DFT results

MgCd3SeTe3 (space group Amm2) was studied in r2SCAN, where its formation energy equals -0.72 eV per atom.
Within PBEsol, Ni3Cu7 (space group C2/m) (+2% biaxial strain in the (010) plane) is found to have a density of states within about 0.2 eV of the Fermi level of 0.629 states/eV per atom, an energy relative to the unstrained cell of 4.024 meV/atom and a mean in-plane stress, positive in tension of 2.784 GPa.